Calculated properties

amorphous Al60Si40 oxynitride with 17% N
functional: hybrid DFT (HSE06)
remark: a learned potential made the glass
calculated gap with tail states: 4.76 eV

non-crystalline Y0.4Zr0.31Ta0.29O1.945
functional: r2SCAN with HSE06's shift
remark: a learned potential made the glass
calculated Tauc gap: 5.00 eV
refractive index at 633 nm: 2.098

amorphous Sb38Ge26S36
functional: r2SCAN with HSE06's shift
remark: a learned potential made the glass; this method failed a lab check: Tauc gap, between like materials
calculated Tauc gap: 0.425 eV

non-crystalline Sb10Se68Te22
functional: r2SCAN+rVV10
remark: a learned potential made the glass
density: 4.869 g/cm³
Young's modulus: 15.5 GPa
formation energy: 0.0393 eV/atom